Calculated properties

LiMoS$_{2}$ (P$\bar{1}$)
functional: r²SCAN
D$_{calc}$: 4.50 g/cm3
ΔE vs. competing phases: 12 meV atom⁻¹
cohesive energy: 4.42 eV/atom

FeLiNaO$_{3}$ (Fdd2)
functional: r²SCAN+U
D$_{calc}$: 3.80 g/cm3

F$_{4}$MgMn (Cmc2$_{1}$)
functional: PBE
D$_{calc}$: 3.21 g/cm3
ΔE vs. competing phases: 95 meV atom⁻¹
cohesive energy: 4.50 eV/atom

LiO$_{6}$OsSr$_{2}$ (I4/m)
functional: r²SCAN
D$_{calc}$: 6.45 g/cm3
ΔE vs. competing phases: -50 meV atom⁻¹
cohesive energy: 5.27 eV/atom
total DOS at the Fermi energy: 0.37 per eV per atom

CoLi$_{2}$OSe (I4/mmm)
functional: r²SCAN
D$_{calc}$: 4.57 g/cm3
ΔE vs. competing phases: 65 meV atom⁻¹
cohesive energy: 3.96 eV/atom

tantalum borate (TaBO$_{4}$) (I4$_{1}$/amd)
functional: r²SCAN
D$_{calc}$: 8.00 g/cm3
ΔE vs. competing phases: -68 meV atom⁻¹
cohesive energy: 7.18 eV/atom
experiment: density = 7.86 g/cm³ (behierite)

I$_{3}$OW (P4$_{2}$/mnm)
functional: r²SCAN+U+rVV10
D$_{calc}$: 6.33 g/cm3
ΔE vs. competing phases: 17 meV atom⁻¹

O$_{4}$ScSr$_{2}$ (I4/mmm)
functional: PBE
D$_{calc}$: 4.40 g/cm3
ΔE vs. competing phases: 82 meV atom⁻¹
cohesive energy: 5.60 eV/atom
total DOS at the Fermi energy: 0.76 per eV per atom